First-principles data

| Formula | Symmetry | System | Method | Result |
|---|---|---|---|---|
| CaLa2Te4 | I-42d | - | r2SCAN meta-GGA | electron effective mass 0.51 m₀ |
| InGaNAs | R3m | +1.5% shear strain between [0001] and [1-100] | DFT (PBE) | average nearest-neighbor distance ⟨dNN⟩ 2.157 angstrom; minimum distance from N to its nearest neighbors 1.963 angstrom; maximum first-shell bond length around nitrogen 1.963 angstrom |